DFT results

transition-state theory on r2SCAN+rVV10 predicts that the reaction O-TiCl3* + H2O → O-TiCl2(OH)* + HCl (co-reactant's ligand exchange; following O-H* + TiCl4 → O-TiCl3* + HCl; the grafted Ti is bonded to two O and one OH of the surface) on a-Ta2O5 (4.7 OH/nm²) (computational cell spanning 1.27 nm^2) (remark: this method missed its lab check on barriers; a higher saddle may lie on the way; one patch of a glass that a learned potential made; the barrier may be largely the molecule's release from another site; the products lie above the transition state) has a log10 of the barrier-crossing rate in s⁻¹ per vacant site from the gas phase at 200 °C and 1 Torr of 0.8, a log10 of the barrier-crossing rate in s⁻¹ per vacant site from the gas phase at 300 °C and 1 Torr of 1.0, a log10 of the barrier-crossing rate in s⁻¹ per vacant site from the gas phase at 400 °C and 1 Torr of 1.2, a base-10 logarithm of the forward reaction rate constant (s⁻¹) from the adsorbed complex at 100 °C of -1.1, a base-10 logarithm of the forward reaction rate constant (s⁻¹) from the adsorbed complex at 200 °C of 1.8 and a base-10 logarithm of the forward reaction rate constant (s⁻¹) from the adsorbed complex at 300 °C of 3.6.
rev-vdW-DF2//r2SCAN+rVV10 predicts that the removal of one surface atom as GeCl2(g) on H-terminated Ge(100)-(2×1), one H per dimer atom, with 1.6 HCl per nm² adsorbed (in-plane supercell area: 1.28 nm2) (remark: not checked against measurements; a rebuilt layer, which a real surface needn't reach; an upper bound) has an energy of removal at the most favourable site found, using surface ligands where any are needed of 2.78 eV.
r²SCAN predicts that a single silicon vacancy near the boundary between SiO2 and (110) Si0.75Ge0.25 epitaxially strained to Si (8.7-Å depth into Si0.75Ge0.25 relative to interface 1, bonded to 4 Si atoms) (remark: one site in one model; the defect moves or rebonds away from this site; a nearby site is lower; a lower state of another sort isn't counted; its rebonding leaves an atom further out short of a bond; not converged with the cell's size; the same calculation in HSE06 missed its lab check) has an effective U for charge state -2 of 0.81 eV and an effective U for charge state -3 of -0.03 eV.
HISS + transition-state theory with r2SCAN prefactors gives an O vacancy in amorphous In-Ga-Zn oxide (In:Ga:Zn = 2:1:1) (171-atom sample no. 1) (remark: a learned potential made the glass; not checked against measurements; corrected for the glass's own relaxation) a log10 of the defect diffusion coefficient in cm²/s at 100 °C, with the Fermi level at the CBM and trapping at charge 0 of -24.1, a log10 of the defect diffusion coefficient in cm²/s at 200 °C, with the Fermi level at the CBM and trapping at charge 0 of -18.9 and a log10 of the defect diffusion coefficient in cm²/s at 300 °C, with the Fermi level at the CBM and trapping at charge 0 of -15.6.
optB88-vdW on rev-vdW-DF2 geometries gives an ordered monolayer of the phosphonic acid C8H19O3P (R-PO(OH)2 → RPO3H* + ½ H2, R = octyl) on Ta-terminated (0001) face of θ-TaN (coverage 3.84 molecules nm⁻², 2 per surface cell) (remark: not checked against measurements; noisy by about 0.05 eV) a work function Φ of the uncoated substrate of 5.26 eV.
harmonic transition-state theory on r2SCAN+rVV10//rev-vdW-DF2 gives the reaction AlH3(N(CH3)3)* → AlH3* + N(CH3)3* on Al-terminated θ-CuAl2(001) precovered with 3.3 (Cp) per nm² (1.83 nm² cell) (remark: the same calculation in rev-vdW-DF2 missed its lab check on clean surfaces' barriers; the surface itself rearranges; an adsorbed state may be short-lived; the barrier may be far too high, as the path may not begin at the reactant's lowest pose; the saddle has no imaginary mode on a rigid slab; the layer rearranges into a higher form than its reference, and a lower one may exist; the search may have missed a lower arrangement of the layer; may be too fast, as any rise to the separated fragments isn't counted) a log10 k_fwd (s⁻¹) at 200 °C of 5.4, a log10 k_fwd (s⁻¹) at 300 °C of 6.8 and a log10 k_fwd (s⁻¹) at 400 °C of 7.7.
PBEsol on r2SCAN geometries predicts that vacancy-assisted iridium migration in cubic intermetallic AuAl2 in Fm-3m, no. 225 (substitutional on the Al site, paired with an Al vacancy, chemical potentials limited by the elemental phases or spontaneous vacancy formation, competing compounds neglected) (remark: the same calculation in r2SCAN missed its lab check; diffusion in real samples may be far faster) has an activation energy for diffusion including vacancy formation in the gold-rich limit of 1.77 eV and an activation energy for diffusion including vacancy formation in the aluminum-rich limit of 2.45 eV.
r2SCAN+rVV10 gives an M-phase (P21/c) HfO2 (-111) film with 6 layers of metal ions and vacuum on both sides (2x1 cell, bare film, La-doped at 2 Hf sites with 1 O vacancy, cell area 87 Å², dopants in the 2nd cation layer) (remark: not checked against measurements; the k-mesh can miss a band edge) an IP (surface near the dopants) of 6.66 eV, an ionization energy at the surface far from the dopants of 6.84 eV, a dopant-side electron affinity of 3.05 eV, an E_EA at the face opposite the dopant side of 3.23 eV and a computed band gap E_g (counting any surface states) of 3.6 eV.
HSE06 predicts that Mg-doped m-HfO2 (space group P21/c), 3.12 cat.% Mg, with 1.56% compensating and 3.12% uncompensated vacancies on the O sites (cell and ions relaxed to zero stress, single Hf31MgO61 SQS cell) (remark: not checked against measurements) has a direction-averaged clamped-strain static permittivity of 17.0, an average high-frequency dielectric constant ε_∞ of 4.53, a smallest principal component of the clamped static dielectric tensor of 14.4, an intermediate principal static dielectric constant at constant strain of 17.5 and a maximum principal static dielectric constant, strain-clamped of 19.0.
r2SCAN with half a core hole predicts that an O atom (of a hydroxyl; neighbours Ga at 2.02 Å (which has 5 O), Ga at 2.06 Å (5 O), Zn at 2.06 Å (5 O); H at 0.985 Å; 0.98 Å from the defect) at interstitial H (charge +1; as a hydroxyl; nearest metals Ga at 2.6 Å, Zn at 2.6 Å, Ga at 2.6 Å, Ga at 2.9 Å and Ga at 3.3 Å) in amorphous phase of In-Ga-Zn-O with 2:3:1 cation stoichiometry (remark: such values missed their lab check; a learned potential made the glass) has an O K-edge XANES onset shift (same atom, with defect minus without) of 1.49 eV and a defect-induced shift of the same atom's O K-edge absorption centroid of 1.29 eV.
detailed balance with unit sticking on rev-vdW-DF2 predicts that NiCp(NO) adsorbed on Al-terminated Ni2Al3(10-11) (remark: this method missed its lab check on binding energies; some starts fell apart, so it may be short-lived) has a desorption rate constant at 200 °C, log10(k/s⁻¹) of -16.9, a desorption rate constant at 300 °C, log10(k/s⁻¹) of -11.0 and a desorption rate constant at 400 °C, log10(k/s⁻¹) of -6.8.
r²SCAN gives cubic beryllium telluride (BeTe) in F-43m, no. 216 (shear plane (111), shear direction [1-10], remaining stresses zero) a ρv² of the slowest elastic wave under 35% shear strain of 4.0 GPa.
PBEsol (partly with r2SCAN force constants) + T-matrix gives O_i in zinc-blende AlP (q = -2) (remark: not checked against measurements; the defect's scattering is probably a little low; a charged defect's resonance can depend on the cell's size) a lowest resonant phonon-scattering frequency, sharp or broad, from the scattering phase shifts of 4.8 THz.
RPBE//r2SCAN+rVV10 gives the etch step (*N)3SiF + HF(g) + NH3(g) → (*N)2SiF2 + *NH + NH3(g) (HF breaking the Si-N back bond, with NH3 as the proton's relay) on β-Si3N4(10-10) with NH2 and NH coverages of 4.5 and 4.5 nm⁻² (lateral cell size: 1.32 nm²) (remark: r2SCAN+rVV10 missed its lab check on barriers) a ΔE‡ relative to the adsorbed reactants of 1.47 eV, a barrier height relative to the separated reactants of 0.76 eV and a backward activation energy E_a,b (adsorbed products as reference) of 0.82 eV.
r²SCAN predicts that an additional H atom in a-Ru37Ta37N26 (in one cell, at the highest saddle of the easiest endless path, with nearby atoms Ru 1.68, Ru 1.69, Ta 1.89 Å away) (remark: a learned potential made the glass) has an imaginary mode frequency of H, lowest of three, host atoms frozen of 695 cm⁻¹, a rigid-host ν_vib(H) for the middle of the three modes of 1630 cm⁻¹ and a highest of the three normal-mode frequencies of hydrogen in a rigid host of 1792 cm⁻¹.
r²SCAN predicts that a Ga atom (bonded to 4 O; 2.78 Å from the defect) at interstitial H (charge +1; as a hydroxyl; nearest metals Zn at 2.3 Å, In at 2.6 Å, Ga at 2.8 Å, Zn at 2.9 Å and Ga at 2.9 Å) in amorphous phase of In-Ga-Zn-O with 1:3:2 cation stoichiometry (remark: not checked against measurements; a learned potential made the glass; includes a lasting rearrangement of the glass; without the cell's charged background, about 0.2 eV higher per unit of positive charge; with the core hole its sign may differ) has an initial-state ΔBE(Ga 1s) vs. the Ga mean in the defect-free film of 0.20 eV and an initial-state Ga 1s core-level shift (CLS) from the same atom's binding energy in the pristine structure of 0.01 eV.